Crystal  Space group  Case  Method  Remark  Result
wurtzite GaN  P63mc  Ce on Ga's site  r2SCAN with HSE06 band edges  such peaks were too low in GaN; not checked against measurements  emission peak if radiative (hole capture at charge 0) 1.90 eV
ordered In₀.₇₅Al₀.₂₅As  P4̄3m, #215  substitutional Sb on the In site, atomically ordered alloy  r2SCAN+rVV10 with HSE06 band edges  such peaks were too low in GaN  emission peak if radiative (hole capture at charge +1) 0.45 eV
tetragonal magnesium difluoride  -  Al in an interstitial position  r2SCAN with HSE06 band edges  a lower state may be missing; an unsure finite-size correction; such peaks were too low in GaN  emission peak if radiative (hole capture at charge +1) 4.20 eV
silicon carbodiimide nitride  Aea2, #41  substitutional Al on the Si site  r2SCAN with HSE06 band edges + a polaron self-interaction correction  such peaks were too low in GaN; this method missed its lab check on levels  emission peak if radiative (electron capture at charge 0) 3.74 eV